10-cation-layer rutile (P42/mnm) SnO2(001) slab in vacuum, clean surface | r2SCAN+rVV10 (remark: not checked against measurements) | surface stress along the cell's 4.75 Å edge (positive if tensile): 2.70 N/m | surface stress perpendicular to the cell's 4.75 Å edge (positive if tensile): 2.70 N/m | magnitude of the shear surface stress along the cell's 4.75 Å edge: 0.00 N/m
Ti5Si3 (P63/mcm, hexagonal), nickel diffusing interstitially | DFT-r2SCAN (remark: not checked against measurements) | migration barrier (along [001]): 0.37 eV | migration barrier (in all three dimensions): 2.43 eV | solution energy at the highest saddle (against bulk Ni): 0.82 eV
Si2H6 on defective single-layer MoS2 (unsupported), with 1 in 16 S sites of the top S layer vacant, coverage 0.72 per nm², reacted: split into SiH2 (on Mo) and SiH4 (unbound), 1 Si-H and 1 Si-Si bonds opened and 1 Si-H bond formed | RPBE-D3//r2SCAN+rVV10 (remark: not checked against measurements; other products may be lower) | reactive adsorption energy from the gas (negative if exothermic): -1.09 eV
Si (Fd-3m, cubic), ordered alloy with boron at a site fraction x = 1/32 on the silicon sublattice, cell formula Si31B, SG I-43m, charge 0, shear plane (111), shear direction [11-2], other σ_ij = 0 | RPBE (remark: not checked against measurements; earlier instabilities weren't tested) | ideal shear strength (first peak of the true stress): 7.95 GPa | engineering shear strain at the peak stress: 29.9 % | change in the ideal shear strength from the pure host's: 1.8 %
Co(cyclo[C(CHCH3)CHCHCHCH])(EtCp) adsorbed on Co(0001) | rev-vdW-DF2 (remark: this method missed its lab check) | formation energy (against Co(s), CH4(g) and H2(g)): 12.51 eV
dissociation of AlF2I into AlFI and F in the gas phase | PBE0-D3(BJ)//ωB97X-D3(BJ) (remark: not checked against measurements) | bond dissociation energy at 0 K: 6.27 eV
the fcc Ir(111) / L12 Al3Sc(111) junction, listed from the bottom up, matched at 13:3 surface cells, strained by up to 1.1%, each crystal's close-packed rows turned from the last one's by 16° | DFT-r2SCAN (remark: this method missed its lab check; an idealized interface) | work of adhesion (between the lower Ir and the upper Al3Sc): 4.26 J/m²
O impurity at the fcc-Cu Σ13(510)[001] STGB, Cu-site substitution at the site of greatest compression, GB area per solute 0.98 nm² | DFT-r2SCAN (remark: this method missed its lab check) | segregation energy from an interstitial site in bulk Cu (negative if bound): -0.80 eV
Pb segregated at the Σ7 (321)[-111] symmetric tilt grain boundary in fcc Al, 1 solute atom per 1.19 nm² | DFT-PBEsol (remark: only its sign in r2SCAN was checked against measurements) | Rice-Wang change in the work of separation per solute atom (negative if embrittling) (solute at its most stable site on either fracture surface): -0.98 eV
solid Ti2(C6H12O2)2(dmae)4 (C6H12O2 has SMILES CC(C)([O-])C(C)(C)[O-]), molecular crystal, space group P-1, 1 formula unit per primitive cell | rev-vdW-DF2 | mean Ti-O bond length: 1.953 Å | mean Ti-N bond length: 2.315 Å | mean bridged Ti-Ti distance: 3.344 Å | shortest intermolecular C-H contact: 2.79 Å | shortest intermolecular N-H contact: 2.69 Å | shortest intermolecular H-H contact: 2.24 Å
a-InGaZnO4 cooled at a rate of 270 × 10¹² K/s, Ga atom (bonded to 4 O; 3.93 Å from the defect) at an O vacancy holding one H (charge -1; as H on metal; the missing O was bonded to 2 In and 2 Zn; nearest metals Zn at 1.7 Å, Zn at 1.9 Å, In at 2.7 Å, In at 2.7 Å and Ga at 3.2 Å) | DFT-r2SCAN (remark: such values missed their lab check; a learned potential made the glass; metals trap two of the electrons, and in HSE06 such forms are almost never as stable as charge +1; includes a lasting rearrangement of the glass) | quadrupole coupling C_Q of ⁷¹Ga: -23.6 MHz | field-gradient asymmetry η: 0.73
wurtzite GaN co-doped with Zn (16.7% of cation sites) and Ti (16.7% of cation sites), stress-free, Ga32Zn8Ti8N48 SQS supercell, one configuration | DFT-PBEsol (remark: not checked against measurements) | electromechanical coupling kt²: 2.4 %
monoclinic ZrO2 (P21/c, monoclinic), manganese on the zirconium site, most stable configuration of each charge state | DFT-r2SCAN (remark: not checked against measurements) | relaxation volume (charge 0): -5.4 Å³
H/Ge(001)-(2×1), H-covered everywhere but the reaction site, reaction Ge2H6(g) → GeH3* + GeH3* (dissociative adsorption; GeH3 goes to the Ge atom and GeH3 to the Si atom) at the two atoms of one dimer (bare Ge and bare Si), 2.56 nm² surface cell | RPBE//r2SCAN+rVV10 (remark: not checked against measurements; other bonds change too; the product isn't quite the equation's) | reaction energy (from the separated reactants to the product): -0.19 eV
gaseous AlCl3(NMe3), name: trichloro(trimethylamine)aluminium | ωB97M-V//ωB97X-D3(BJ) (remark: not checked against measurements) | vertical ionization energy: 10.75 eV | adiabatic ionization energy (the cation is in loosely held pieces): 9.32 eV | adiabatic electron affinity (the anion is in loosely held pieces): 0.23 eV
amorphous Si2N2O functionalized with NH2 at 1.7/nm², OH at 3.4/nm² and NH at 3.4/nm², reaction N-H* + SiMe3(NMe2) → N-SiMe3* + HNMe2 (SiMe3(NMe2) = (dimethylamino)trimethylsilane), 1.18 nm² supercell | HSE06-D3(BJ)//r2SCAN+rVV10 (remark: not checked against measurements; its edge-sharing tetrahedra may be unusually reactive; one patch of a glass that a learned potential made; the slab has a lower form) | reaction energy (from the separated reactants to the adsorbed products): -0.92 eV | reaction energy (from the separated reactants to the separated products): -0.56 eV | desorption energy of the gaseous product: 0.36 eV